Within transition-state theory on r2SCAN+rVV10, one H2O molecule in amorphous SiO2 of low density (at one cell's bottleneck, centred 3.02 Å from the nearest atom of the undisturbed glass, closest contact H to O 2.19 Å) (remark: not checked against measurements; the glass is a bond-switching model; what the saddle joins is unconfirmed; a lower path may be missing; the top is approximate, as no saddle converged; uncertain by an order of magnitude or more; a real film may be far more permeable) is found to have a log10 permeability coefficient (mol m⁻¹ s⁻¹ Pa⁻¹) for that cell at 200 °C, dilute gas of -12.0, a log10 permeability coefficient (mol m⁻¹ s⁻¹ Pa⁻¹) for that cell at 400 °C, dilute gas of -12.5 and a log10 permeability coefficient (mol m⁻¹ s⁻¹ Pa⁻¹) for that cell at 900 °C, dilute gas of -12.9.

Within transition-state theory on rev-vdW-DF2 on r2SCAN+rVV10 geometries, one NH3 molecule in amorphous SiOCN containing 11 atomic percent hydrogen (modeled as Si40O40N18C10H14) (remark: not checked against measurements; the glass is a bond-switching model; may hold only below about 10^1 Pa; uncertain by an order of magnitude or more; a real film may be far more permeable) is found to have a 5-cell median of log₁₀ permeability at 25 °C in the dilute limit, with permeability in mol·m/(m²·s·Pa) of -26.3.

Within transition-state theory on r2SCAN+rVV10, one triplet O2 molecule in porous carbon-doped oxide (SiCOH) with a methyl-to-silicon ratio of 2:3 (Si27C18O45H54 supercell) (at one cell's bottleneck, centred 2.62 Å from the nearest atom of the undisturbed glass, closest contact O to H 2.75 Å) (remark: not checked against measurements; the glass is a bond-switching model; the search can miss sites where the gas takes an electron or reacts; may be far too high, as there is hardly a barrier; a lower path may be missing; the top is approximate, as no saddle converged; uncertain by an order of magnitude or more; a real film may be far more permeable) is found to have a log10 permeability coefficient (mol m⁻¹ s⁻¹ Pa⁻¹) for that cell at 25 °C, dilute gas of -10.5, a log10 permeability coefficient (mol m⁻¹ s⁻¹ Pa⁻¹) for that cell at 200 °C, dilute gas of -11.3 and a log10 permeability coefficient (mol m⁻¹ s⁻¹ Pa⁻¹) for that cell at 400 °C, dilute gas of -11.6.

One CO2 molecule in amorphous hydrogenated carbon (a-C:H) containing 36 at.% hydrogen (C96H54 model) (at one cell's bottleneck, centred 1.74 Å from the nearest atom of the undisturbed glass, closest contact C to H 1.78 Å) was studied in transition-state theory on r2SCAN+rVV10 (remark: not checked against measurements; the glass is a bond-switching model; for the intact gas, which may also react with the glass; uncertain by an order of magnitude or more; a real film may be far more permeable), where its log10 permeability coefficient (mol m⁻¹ s⁻¹ Pa⁻¹) for that cell at 200 °C, dilute gas equals -39.4 and its log10 permeability coefficient (mol m⁻¹ s⁻¹ Pa⁻¹) for that cell at 400 °C, dilute gas equals -32.5.

One NO molecule in amorphous SiOC (9 at.% C, no H, modeled as Si42C10O64) was studied in transition-state theory on r2SCAN on r2SCAN+rVV10 geometries (remark: not checked against measurements; the glass is a bond-switching model; the search can miss sites where the gas takes an electron or reacts; uncertain by an order of magnitude or more; a real film may be far more permeable; in some cells what the saddle joins is unconfirmed, or the top is approximate, as no saddle converged, or the barrier is only a lower bound for its path), where its 5-cell median of log₁₀ permeability at 25 °C in the dilute limit, with permeability in mol·m/(m²·s·Pa) equals -24.9, its 5-cell median of log₁₀ permeability at 200 °C in the dilute limit, with permeability in mol·m/(m²·s·Pa) equals -21.4, its 5-cell median of log₁₀ permeability at 400 °C in the dilute limit, with permeability in mol·m/(m²·s·Pa) equals -19.5 and its 5-cell median of log₁₀ permeability at 900 °C in the dilute limit, with permeability in mol·m/(m²·s·Pa) equals -17.5.

One Kr atom in glassy Si4O5N2 was studied in transition-state theory on r2SCAN+rVV10 (remark: not checked against measurements; a learned potential made the glass; uncertain by an order of magnitude or more; a real film may be far more permeable), where its 5-cell median of log₁₀ permeability at 25 °C in the dilute limit, with permeability in mol·m/(m²·s·Pa) equals -65.8, its 5-cell median of log₁₀ permeability at 200 °C in the dilute limit, with permeability in mol·m/(m²·s·Pa) equals -46.7, its 5-cell median of log₁₀ permeability at 400 °C in the dilute limit, with permeability in mol·m/(m²·s·Pa) equals -37.0 and its 5-cell median of log₁₀ permeability at 900 °C in the dilute limit, with permeability in mol·m/(m²·s·Pa) equals -27.2.

Within transition-state theory on PBE0-D3(BJ) on r2SCAN+rVV10 geometries, one N2 molecule in OSG (SiCOH) with a Si-CH2-Si to Si-O-Si ratio of 1:3 (Si32C16O48H32 cell) (remark: not checked against measurements; the glass is a bond-switching model; uncertain by an order of magnitude or more; a real film may be far more permeable; in some cells the top is approximate, as no saddle converged) is found to have a 5-cell median of log₁₀ permeability at 25 °C in the dilute limit, with permeability in mol·m/(m²·s·Pa) of -25.1, a 5-cell median of log₁₀ permeability at 200 °C in the dilute limit, with permeability in mol·m/(m²·s·Pa) of -21.1 and a 5-cell median of log₁₀ permeability at 400 °C in the dilute limit, with permeability in mol·m/(m²·s·Pa) of -19.2.

Within transition-state theory on r2SCAN+rVV10, one He atom in amorphous SiO2 with one OH group to six Si (modelled as Si36O75H6) (at one cell's bottleneck, in a ring of 9 Si and 9 O atoms, centred 2.05 Å from the nearest atom of the undisturbed glass, closest contact He to O 2.33 Å) (remark: not checked against measurements; the glass is a bond-switching model; uncertain by an order of magnitude or more; a real film may be far more permeable) is found to have a log10 permeability coefficient (mol m⁻¹ s⁻¹ Pa⁻¹) for that cell at 25 °C, dilute gas of -17.9, a log10 permeability coefficient (mol m⁻¹ s⁻¹ Pa⁻¹) for that cell at 200 °C, dilute gas of -16.0 and a log10 permeability coefficient (mol m⁻¹ s⁻¹ Pa⁻¹) for that cell at 400 °C, dilute gas of -15.1.

One N2 molecule in a-SiN:H with 20 at.% H (Si44N62H26 model) was studied in transition-state theory on r2SCAN on r2SCAN+rVV10 geometries (remark: not checked against measurements; the glass is a bond-switching model; for the intact gas, which may also react with the glass; uncertain by an order of magnitude or more; a real film may be far more permeable), where its 5-cell median of log₁₀ permeability at 25 °C in the dilute limit, with permeability in mol·m/(m²·s·Pa) equals -70.9, its 5-cell median of log₁₀ permeability at 200 °C in the dilute limit, with permeability in mol·m/(m²·s·Pa) equals -50.5 and its 5-cell median of log₁₀ permeability at 400 °C in the dilute limit, with permeability in mol·m/(m²·s·Pa) equals -40.1.

Within transition-state theory on r2SCAN+rVV10, one NH3 molecule in amorphous SiBCN containing 8 atomic percent hydrogen (modeled as Si28B24N54C8H10) (at one cell's bottleneck, centred 1.35 Å from the nearest atom of the undisturbed glass, closest contact N to H 1.63 Å) (remark: not checked against measurements; the glass is a bond-switching model; may hold only below about 10^-8 Pa; for the intact gas, which may also react with the glass; the gas only turns or shifts at the saddle; the barrier is only a lower bound for its path; a lower path may be missing; uncertain by an order of magnitude or more; a real film may be far more permeable) is found to have a log10 permeability coefficient (mol m⁻¹ s⁻¹ Pa⁻¹) for that cell at 25 °C, dilute gas of -26.3.

Within transition-state theory on r2SCAN+rVV10, one NH3 molecule in organosilicate glass (SiCOH) with one methyl group to each Si (modelled as Si22C22O33H66) (at one cell's bottleneck, centred 1.51 Å from the nearest atom of the undisturbed glass, closest contact H to H 2.10 Å) (remark: not checked against measurements; the glass is a bond-switching model; one of the path's saddles is unconfirmed, so the barrier may be too low; uncertain by an order of magnitude or more; a real film may be far more permeable) is found to have a log10 permeability coefficient (mol m⁻¹ s⁻¹ Pa⁻¹) for that cell at 25 °C, dilute gas of -14.5, a log10 permeability coefficient (mol m⁻¹ s⁻¹ Pa⁻¹) for that cell at 200 °C, dilute gas of -14.3 and a log10 permeability coefficient (mol m⁻¹ s⁻¹ Pa⁻¹) for that cell at 400 °C, dilute gas of -14.1.

Within transition-state theory on r2SCAN+rVV10, one triplet O2 molecule in FSG (SiOF) with 7 at.% F (modeled as Si36F8O68) (at one cell's bottleneck, in a ring of 7 Si and 7 O atoms, centred 2.06 Å from the nearest atom of the undisturbed glass, closest contact O to O 2.57 Å) (remark: not checked against measurements; the glass is a bond-switching model; the search can miss sites where the gas takes an electron or reacts; uncertain by an order of magnitude or more; a real film may be far more permeable) is found to have a log10 permeability coefficient (mol m⁻¹ s⁻¹ Pa⁻¹) for that cell at 25 °C, dilute gas of -22.1, a log10 permeability coefficient (mol m⁻¹ s⁻¹ Pa⁻¹) for that cell at 200 °C, dilute gas of -19.5, a log10 permeability coefficient (mol m⁻¹ s⁻¹ Pa⁻¹) for that cell at 400 °C, dilute gas of -18.2 and a log10 permeability coefficient (mol m⁻¹ s⁻¹ Pa⁻¹) for that cell at 900 °C, dilute gas of -16.7.

Within transition-state theory on PBE0-D3(BJ) on r2SCAN+rVV10 geometries, one CH4 molecule in hydrogenated amorphous silicon carbonitride (SiCN:H) with 39% H (modelled as Si36N22C28H54) (remark: not checked against measurements; the glass is a bond-switching model; uncertain by an order of magnitude or more; a real film may be far more permeable; in some cells one of the path's saddles is unconfirmed, so the barrier may be too low) is found to have a 5-cell median of log₁₀ permeability at 25 °C in the dilute limit, with permeability in mol·m/(m²·s·Pa) of -26.9, a 5-cell median of log₁₀ permeability at 200 °C in the dilute limit, with permeability in mol·m/(m²·s·Pa) of -22.6 and a 5-cell median of log₁₀ permeability at 400 °C in the dilute limit, with permeability in mol·m/(m²·s·Pa) of -20.4.

Within transition-state theory on r2SCAN+rVV10, one H2O molecule in a-SiOₓ (x = 1.5, Si44O66 model) (at one cell's bottleneck, in a ring of 7 Si and 5 O atoms, centred 2.29 Å from the nearest atom of the undisturbed glass, closest contact H to O 1.67 Å) (remark: not checked against measurements; the glass is a bond-switching model; may hold only below about 10^2 Pa; uncertain by an order of magnitude or more; a real film may be far more permeable) is found to have a log10 permeability coefficient (mol m⁻¹ s⁻¹ Pa⁻¹) for that cell at 25 °C, dilute gas of -20.8.

One He atom in non-crystalline SiC hydrogenated to 42 at.% H (cell formula Si40C44H60) was studied in transition-state theory on r2SCAN+rVV10 (remark: not checked against measurements; the glass is a bond-switching model; uncertain by an order of magnitude or more; a real film may be far more permeable), where its 5-cell median of log₁₀ permeability at 25 °C in the dilute limit, with permeability in mol·m/(m²·s·Pa) equals -23.6, its 5-cell median of log₁₀ permeability at 200 °C in the dilute limit, with permeability in mol·m/(m²·s·Pa) equals -19.8 and its 5-cell median of log₁₀ permeability at 400 °C in the dilute limit, with permeability in mol·m/(m²·s·Pa) equals -17.8.

Within transition-state theory on r2SCAN+rVV10, one Ar atom in glassy ZrO2 (at one cell's bottleneck, in a ring of 5 Zr and 5 O atoms, centred 1.39 Å from the nearest atom of the undisturbed glass, closest contact Ar to O 2.55 Å) (remark: not checked against measurements; a learned potential made the glass; bonds of the glass change; a lower path may be missing; uncertain by an order of magnitude or more; a real film may be far more permeable) is found to have a log10 permeability coefficient (mol m⁻¹ s⁻¹ Pa⁻¹) for that cell at 25 °C, dilute gas of -107.4, a log10 permeability coefficient (mol m⁻¹ s⁻¹ Pa⁻¹) for that cell at 200 °C, dilute gas of -73.0 and a log10 permeability coefficient (mol m⁻¹ s⁻¹ Pa⁻¹) for that cell at 400 °C, dilute gas of -55.5.

One HCl molecule in borophosphosilicate glass with three B and two P to 14 Si (modelled as Si28B6P4O75) was studied in transition-state theory on PBE0-D3(BJ) on r2SCAN+rVV10 geometries (remark: not checked against measurements; the glass is a bond-switching model; may hold only below about 10^4 Pa; for the intact gas, which may also react with the glass; uncertain by an order of magnitude or more; a real film may be far more permeable; in some cells the gas reacts beyond the saddle, or the top is approximate, as no saddle converged), where its 5-cell median of log₁₀ permeability at 25 °C in the dilute limit, with permeability in mol·m/(m²·s·Pa) equals -33.6.

Within transition-state theory on r2SCAN+rVV10, one HCl molecule in OSG (SiCOH) with one methyl group per three Si atoms (modeled as Si30C10O55H30) (at one cell's bottleneck, centred 1.02 Å from the nearest atom of the undisturbed glass, closest contact H to O 1.89 Å) (remark: not checked against measurements; the glass is a bond-switching model; uncertain by an order of magnitude or more; a real film may be far more permeable) is found to have a log10 permeability coefficient (mol m⁻¹ s⁻¹ Pa⁻¹) for that cell at 200 °C, dilute gas of -20.4 and a log10 permeability coefficient (mol m⁻¹ s⁻¹ Pa⁻¹) for that cell at 400 °C, dilute gas of -18.8.

One Kr atom in non-crystalline SiCN hydrogenated to 21 at.% H (cell formula Si46N32C26H28) (at one cell's bottleneck, in a ring of 11 Si, 5 C and 6 N atoms, centred 1.73 Å from the nearest atom of the undisturbed glass, closest contact Kr to H 2.34 Å) was studied in transition-state theory on r2SCAN+rVV10 (remark: not checked against measurements; the glass is a bond-switching model; uncertain by an order of magnitude or more; a real film may be far more permeable), where its log10 permeability coefficient (mol m⁻¹ s⁻¹ Pa⁻¹) for that cell at 25 °C, dilute gas equals -33.6, its log10 permeability coefficient (mol m⁻¹ s⁻¹ Pa⁻¹) for that cell at 200 °C, dilute gas equals -26.4 and its log10 permeability coefficient (mol m⁻¹ s⁻¹ Pa⁻¹) for that cell at 400 °C, dilute gas equals -22.7.

Within transition-state theory on rev-vdW-DF2 on r2SCAN+rVV10 geometries, one H2 molecule in glassy Al2O3 (remark: not checked against measurements; a learned potential made the glass; uncertain by an order of magnitude or more; a real film may be far more permeable) is found to have a 5-cell median of log₁₀ permeability at 25 °C in the dilute limit, with permeability in mol·m/(m²·s·Pa) of -51.4, a 5-cell median of log₁₀ permeability at 200 °C in the dilute limit, with permeability in mol·m/(m²·s·Pa) of -37.5 and a 5-cell median of log₁₀ permeability at 400 °C in the dilute limit, with permeability in mol·m/(m²·s·Pa) of -30.5.

One HCl molecule in Si32P4O74 supercell representing PSG with Si/P = 8 (at one cell's bottleneck, in a ring of 9 Si, 1 P and 10 O atoms, centred 2.23 Å from the nearest atom of the undisturbed glass, closest contact H to O 2.14 Å) was studied in transition-state theory on r2SCAN+rVV10 (remark: not checked against measurements; the glass is a bond-switching model; may hold only below about 10^5 Pa; for the intact gas, which may also react with the glass; uncertain by an order of magnitude or more; a real film may be far more permeable), where its log10 permeability coefficient (mol m⁻¹ s⁻¹ Pa⁻¹) for that cell at 25 °C, dilute gas equals -32.8.

One Ar atom in borosilicate glass with an atomic ratio B:Si = 4:15 (modeled as Si30B8O72) was studied in transition-state theory on PBE0-D3(BJ) on r2SCAN+rVV10 geometries (remark: not checked against measurements; the glass is a bond-switching model; may hold only below about 10^5 Pa; uncertain by an order of magnitude or more; a real film may be far more permeable), where its 5-cell median of log₁₀ permeability at 25 °C in the dilute limit, with permeability in mol·m/(m²·s·Pa) equals -31.1.

One H2O molecule in glassy HfAl2O5 was studied in transition-state theory on rev-vdW-DF2 on r2SCAN+rVV10 geometries (remark: not checked against measurements; a learned potential made the glass; for the intact gas, which may also react with the glass; may be too low, as a cell with no path isn't counted; uncertain by an order of magnitude or more; a real film may be far more permeable; in some cells the gas reacts beyond the saddle), where its 2-cell median of log₁₀ permeability at 200 °C in the dilute limit, with permeability in mol·m/(m²·s·Pa) equals -36.9 and its 2-cell median of log₁₀ permeability at 400 °C in the dilute limit, with permeability in mol·m/(m²·s·Pa) equals -30.8.

One N2 molecule in glassy HfO2 (at one cell's bottleneck, in a ring of 5 Hf and 5 O atoms, centred 1.69 Å from the nearest atom of the undisturbed glass, closest contact N to O 2.11 Å) was studied in transition-state theory on r2SCAN+rVV10 (remark: not checked against measurements; a learned potential made the glass; bonds of the glass change; for the intact gas, which may also react with the glass; a lower path may be missing; uncertain by an order of magnitude or more; a real film may be far more permeable), where its log10 permeability coefficient (mol m⁻¹ s⁻¹ Pa⁻¹) for that cell at 25 °C, dilute gas equals -96.4, its log10 permeability coefficient (mol m⁻¹ s⁻¹ Pa⁻¹) for that cell at 200 °C, dilute gas equals -66.4 and its log10 permeability coefficient (mol m⁻¹ s⁻¹ Pa⁻¹) for that cell at 400 °C, dilute gas equals -51.2.